Simulation summary

Formula	Space group	System	Functional	Result
Pd3PtZn4	I4/mmm	spin-orbit: if heavy	the Boltzmann equation for a metal (on r²SCAN's electron-phonon coupling, with PBEsol's spin-orbit correction)	phonon-limited resistivity at 300 K in r2SCAN, with any correction for spin-orbit coupling 4.52 μΩ cm; phonon-limited resistivity at 300 K along the best direction in r2SCAN, with any correction for spin-orbit coupling 3.13 μΩ cm; ratio of the highest to the lowest resistivity by direction in r2SCAN, with any correction for spin-orbit coupling 1.86; mean free path of electrons at 300 K in r2SCAN, with any correction for spin-orbit coupling 30.1 nm; Drude lifetime of the electrons at 300 K in r2SCAN, with any correction for spin-orbit coupling 23.8 fs; resistivity at 300 K of a square wire 8 nm wide in r2SCAN, with any correction for spin-orbit coupling 12.9 μΩ cm
Sr4O3	R-3m	spin-orbit: if heavy	phonons alone in r²SCAN, at 300 K	phonon-limited resistivity at 300 K in r2SCAN, with any correction for spin-orbit coupling 63.11 μΩ cm; mean free path of electrons at 300 K in r2SCAN, with any correction for spin-orbit coupling 7.7 nm
Mg2Sc3N4	R-3m, No. 166	spin-orbit: if heavy	phonons alone in r²SCAN, at 300 K	phonon-limited resistivity at 300 K in r2SCAN, with any correction for spin-orbit coupling 48.15 μΩ cm; mean free path of electrons at 300 K in r2SCAN, with any correction for spin-orbit coupling 12.5 nm
Li5Cu2Si2	P-3m1, No. 164	spin-orbit: if heavy	phonons alone in r²SCAN, at 300 K	phonon-limited resistivity at 300 K in r2SCAN, with any correction for spin-orbit coupling 9.11 μΩ cm; mean free path of electrons at 300 K in r2SCAN, with any correction for spin-orbit coupling 23.9 nm
L12 ScGa3	Pm-3m	spin-orbit: if heavy	phonons alone in r²SCAN, at 300 K	phonon-limited resistivity at 300 K in r2SCAN, with any correction for spin-orbit coupling 12.63 μΩ cm; mean free path of electrons at 300 K in r2SCAN, with any correction for spin-orbit coupling 8.2 nm
TiMo2ZnC2	P6_3/mmc, No. 194	spin-orbit: if heavy	phonons alone in r²SCAN, at 300 K	phonon-limited resistivity at 300 K in r2SCAN, with any correction for spin-orbit coupling 40.46 μΩ cm; mean free path of electrons at 300 K in r2SCAN, with any correction for spin-orbit coupling 5.6 nm
In2SbTe	R-3m, No. 166	spin-orbit: if heavy	the Boltzmann equation for a metal (on r²SCAN's electron-phonon coupling, with PBEsol's spin-orbit correction)	phonon-limited resistivity at 300 K in r2SCAN, with any correction for spin-orbit coupling 14.10 μΩ cm; phonon-limited resistivity at 300 K along the best direction in r2SCAN, with any correction for spin-orbit coupling 13.61 μΩ cm; ratio of the highest to the lowest resistivity by direction in r2SCAN, with any correction for spin-orbit coupling 1.12; mean free path of electrons at 300 K in r2SCAN, with any correction for spin-orbit coupling 15.2 nm; Drude lifetime of the electrons at 300 K in r2SCAN, with any correction for spin-orbit coupling 11.6 fs; resistivity at 300 K of a square wire 8 nm wide in r2SCAN, with any correction for spin-orbit coupling 40.5 μΩ cm
Sc4N3	Cmmm, No. 65	spin-orbit: if heavy	phonons alone in r²SCAN, at 300 K	phonon-limited resistivity at 300 K in r2SCAN, with any correction for spin-orbit coupling 24.55 μΩ cm; mean free path of electrons at 300 K in r2SCAN, with any correction for spin-orbit coupling 7.7 nm